Simulation summary

crystal & space group & system & functional & remark & result \\
\hline
TaFe4Au & F-43m & In substituting for Au, 1 in 4 & r2SCAN meta-GGA & - & electronic density of states near the Fermi level (within about 0.4 eV) 0.718 states/eV per atom; spin polarization ratio near the Fermi energy -34.10 %; cell spin magnetic moment 35.19 Bohr magnetons; largest local spin magnetic moment μ_spin 2.537 Bohr magnetons \\
Sr2AlNbO6 & Fm-3m & In substituting for Al, 1 in 4 & DD-RSH-CAM & - & computed largest Eg near the Fermi energy 5.925 eV; computed E_gap (HOMO-LUMO) 5.925 eV \\
Pd₂NiTe₆ & P3̄1m & - & PBEsol+DMFT & - & largest persistent d-electron local moment in the paramagnet 0.080 Bohr magnetons; largest equal-time local magnetic moment of any d shell 1.016 Bohr magnetons; quasiparticle mass enhancement 1.071 \\
Y4CNSe2 & P2/m & - & r2SCAN meta-GGA & - & electronic density of states near the Fermi level (within about 0.4 eV) 0.247 states/eV per atom \\
Ge & P43212 & Cd substituting for Ge (site 1 of 2), 1 in 48 & rev-vdW-DF2 & doubtful: it includes the strain energy of another functional's geometry & substitutional energy 1.23 eV \\
CaZn & Pm-3m & - & DFT (PBEsol) & - & computed energy gap 0.00 eV \\
Y₆GaSn₂ & P6̄2m & - & DFT (PBEsol) & - & compression modulus 61 GPa \\
Ba₅Pd₂Au & Fmmm & neutral Pd vacancy, calculated in a cell of 32 atoms & r2SCAN meta-GGA & doubtful: the result may have an error that comes from the set-up or the analysis & avg. 1NN radial relaxation around the defect (+ outward, − inward) 0.124 angstrom \\